Simulation summary

Crystal & Symmetry & System & Theory & Result \\
\hline
CrAlO2Cl2 & Pmm2 & sheet, 2 layers & rev-vdW-DF2 & mean NN distance 2.063 angstrom; z_max − z_min of the atomic positions 12.85 angstrom; average layer-to-layer distance 7.798 angstrom \\
hafnium tin selenide HfSn3Se8 & P-3m1, trigonal & 2D sheet, 1-layer slab & PBE+D3(BJ) & mean NN distance 2.703 angstrom; z_max − z_min of the atomic positions 3.216 angstrom; a 7.609 angstrom \\
vanadium titanium oxide VTiO4 & Cmmm, orthorhombic & (010) facet, 13.0 Å slab & DFT (PBEsol) & mean NN distance 1.863 angstrom; film thickness measured between the outermost atomic centers 12.32 angstrom; shortest interatomic distance d_min 1.774 angstrom \\
niobium molybdenum sulfide NbMoS4 & Cm, monoclinic & 2D sheet, 1-layer slab & r2SCAN+D3(BJ) & mean NN distance 2.422 angstrom; z_max − z_min of the atomic positions 3.110 angstrom; a 3.271 angstrom; cell length b 5.671 angstrom \\
1T-SnSe2 & P-3m1, trigonal & 2D sheet, 1-layer slab & PBE+D3(BJ) & mean NN distance 2.728 angstrom; z_max − z_min of the atomic positions 3.202 angstrom; a 3.826 angstrom \\
L10 FeNi(110) surface & - & 3.5 Å slab & DFT (PBEsol) & mean NN distance 2.395 angstrom; film thickness measured between the outermost atomic centers 1.701 angstrom; shortest interatomic distance d_min 2.373 angstrom \\
FePt intermetallic & R-3m, rhombohedral & (11-20) facet, 4.0 Å slab & DFT (PBEsol) & mean NN distance 2.516 angstrom; film thickness measured between the outermost atomic centers 2.619 angstrom; shortest interatomic distance d_min 2.338 angstrom \\
InSbTe3 & R3m, rhombohedral & 2D sheet, 1-layer slab & PBE+D3(BJ) & mean NN distance 2.975 angstrom; z_max − z_min of the atomic positions 7.132 angstrom; a 4.251 angstrom \\
Fe5Co intermetallic & Cmmm, orthorhombic & (010) facet, 17.9 Å slab & DFT (PBEsol) & mean NN distance 2.411 angstrom; film thickness measured between the outermost atomic centers 15.84 angstrom; shortest interatomic distance d_min 2.395 angstrom \\
cubic ZnTe(110) surface & - & 19.3 Å slab & DFT (PBEsol) & mean NN distance 2.604 angstrom; film thickness measured between the outermost atomic centers 17.55 angstrom; shortest interatomic distance d_min 2.571 angstrom \\
HfZrCN & P3m1 & (11-20) surface, 8.0 Å film & DFT (PBE) & mean NN distance 2.181 angstrom; film thickness measured between the outermost atomic centers 6.410 angstrom; shortest interatomic distance d_min 2.091 angstrom \\
V2CO2 & I-4m2 & sheet, 2 layers & PBE+D3(BJ) & mean NN distance 1.818 angstrom; z_max − z_min of the atomic positions 10.52 angstrom; average layer-to-layer distance 6.318 angstrom \\
CoNiGeSi & Pmc21 & (010) surface, 11.8 Å film & DFT (PBE) & mean NN distance 2.290 angstrom; film thickness measured between the outermost atomic centers 10.46 angstrom; shortest interatomic distance d_min 2.240 angstrom \\
scheelite-type AgReO4(001) surface & - & 5.7 Å slab & r2SCAN meta-GGA & mean NN distance 1.861 angstrom; film thickness measured between the outermost atomic centers 4.940 angstrom; shortest interatomic distance d_min 1.731 angstrom \\
NiCdSn2 intermetallic & P-3m1, trigonal & (10-10) facet, 14.6 Å slab & DFT (PBEsol) & mean NN distance 2.612 angstrom; film thickness measured between the outermost atomic centers 13.40 angstrom; shortest interatomic distance d_min 2.536 angstrom \\
niobium tungsten silicide NbWSi4 & C2/m, monoclinic & (100) facet, 12.1 Å slab & DFT (PBE) & mean NN distance 2.585 angstrom; film thickness measured between the outermost atomic centers 10.45 angstrom; shortest interatomic distance d_min 2.537 angstrom \\
In2AlAsSb2(11-20) surface & P3m1, trigonal & 4.5 Å slab & DFT (PBE) & mean NN distance 2.637 angstrom; film thickness measured between the outermost atomic centers 3.165 angstrom; shortest interatomic distance d_min 2.451 angstrom \\
HgGeNAs(11-20) surface & P3m1, trigonal & 3.9 Å slab & DFT (PBE) & mean NN distance 2.014 angstrom; film thickness measured between the outermost atomic centers 2.799 angstrom; shortest interatomic distance d_min 1.748 angstrom \\
HfTa2Ge2Si4 & - & (001)-oriented film, thickness ≈ 13 Å, indices referred to the ordered cell, Ga substituted for the outermost Si & DFT (PBEsol) & mean NN distance 2.628 angstrom; z_max − z_min of the atomic positions 11.64 angstrom; distance from a substituted site to the nearest host atom in the film 2.767 angstrom \\
Ag5Cl3Br2(100) surface & Immm, orthorhombic & 3.9 Å slab & DFT (PBEsol) & mean NN distance 2.425 angstrom; film thickness measured between the outermost atomic centers 5.308 angstrom; shortest interatomic distance d_min 2.377 angstrom \\
titanium tantalum silicide TiTaSi4 & Amm2, orthorhombic & (010) facet, 3.5 Å slab & r2SCAN meta-GGA & mean NN distance 2.443 angstrom; film thickness measured between the outermost atomic centers 3.497 angstrom; shortest interatomic distance d_min 2.331 angstrom \\
rutile MgF2(100) surface & P42/mnm, tetragonal & 4.6 Å slab & DFT (PBEsol) & mean NN distance 1.920 angstrom; film thickness measured between the outermost atomic centers 4.194 angstrom; shortest interatomic distance d_min 1.906 angstrom \\
Pd2GeSi(100) surface & P21, monoclinic & 4.9 Å slab & DFT (PBEsol) & mean NN distance 2.462 angstrom; film thickness measured between the outermost atomic centers 3.349 angstrom; shortest interatomic distance d_min 2.403 angstrom \\
zinc-blende AlAs(110) surface & F-43m, cubic & 4.1 Å slab & DFT (PBE) & mean NN distance 2.416 angstrom; film thickness measured between the outermost atomic centers 2.488 angstrom; shortest interatomic distance d_min 2.416 angstrom \\